| crystal | symmetry | functional | shear modulus G [GPa] | Young's modulus (Y) [GPa] | lab value |
|---|---|---|---|---|---|
| CaMg4PdAl | Cmcm, #63 | r²SCAN | 20.3 | 53.7 | - |
| WOs2Ir | Cmcm | r²SCAN | 243 | 603 | - |
| TiNiPb | P-4m2, #115 | GGA-PBEsol | 56 | 146 | - |
| rutile GeO2 | P42/mnm | r²SCAN | 149 | 373 | shear modulus = 150.9 GPa (rutile, 293 K, Hill average of single-crystal elastic constants, ultrasonic pulse), Young's modulus = 378 GPa (tetragonal) |
| ScGa2 | Imma, #74 | r²SCAN | 56 | 139 | - |
| BaMn2Te5 | P4/nmm, #129 | r²SCAN+rVV10 | 11 | 29 | - |
| HfZr2Pd | Cmcm | GGA-PBEsol | 35 | 96 | - |
| ScB3C3 | P-62m, #189 | r²SCAN | 106 | 263 | - |
| ZrTiTe4 | P-3m1 | r²SCAN+D4 | 19 | 45 | - |
| LaAgOTe | P4/nmm, #129 | r²SCAN | 33 | 85 | - |
| K5CuO4 | P-1, #2 | r²SCAN+U | 12 | 30 | - |
| Mg2PbN | P63/mmc | r²SCAN | 25 | 67 | - |